Calculated properties

We ran HSE06 on an O atom (bonded to 1 Zn at 1.92 Å and 2 In at 2.03 to 2.12 Å; 2.9 Å from the defect's centre; 5.9 Å into the amorphous In3GaZn2O8 from the interface) at an O vacancy with added N (charge +1; 7.0 Å into the amorphous In3GaZn2O8 from the interface) in a stack of amorphous Al2O3/amorphous In3GaZn2O8 heterostructure (remark: one small model of the interface; includes a wider rearrangement of the stack) and found that its IAO partial charge on O in the ground state is -0.99 e.